{"formula": "amorphous Ta64Nb27Si9 oxide", "xc": "r2SCAN+rVV10", "remark": "a learned potential made the glass", "vibrational specific heat (harmonic, T = 500 K) [J/g·K]": 0.411, "vibrational specific heat (harmonic, T = 600 K) [J/g·K]": 0.427}
{"formula": "iron-tungsten-boron glass (67 at.% Fe, 12 at.% W and 21 at.% B)", "xc": "r2SCAN", "remark": "a learned potential made the glass", "dens. [g/cm3]": 9.35}